{"compound": "Bi2O3", "space_group": "Pccn", "system": "wavelength: 589", "method": "DFT-HSE06", "refractive index n at 589 nm from the HSE06 band structure": 2.18, "birefringence Δn (λ = 589 nm, HSE06 bands)": 0.118}
{"compound": "alpha-Ga2O3", "space_group": "R-3c", "system": "wavelength: 589", "method": "DFT-HSE06", "refractive index n at 589 nm from the HSE06 band structure": 1.91, "birefringence Δn (λ = 589 nm, HSE06 bands)": 0.025}